Computed values

DD-RSH-CAM predicts that Au_Mo in 2H-MoSe2 has a zero phonon line (electron capture at charge 0) of 0.79 eV, a relaxation energy (electron capture at charge 0) of 0.16 eV, a mean phonon energy (electron capture at charge 0) of 16 meV, a lower bound on the Huang Rhys factor (electron capture at charge 0) of 10.0, a classical barrier to nonradiative capture (electron capture at charge 0) of 0.61 eV and an emission peak if radiative (electron capture at charge 0) of 0.63 eV.